Computed values

We ran DFT (r2SCAN) on Ca₃MgF₈ in Immm (lattice parameters set to MgCd₃F₈ values) and found that its computed E_g^dir is 7.665 eV. When Rb2PtSe2 in Immm is calculated with PBEsol on HSE06 bands with spin–orbit coupling, the electron mobility (directional average, 300 K) is 15.54 cm²/Vs.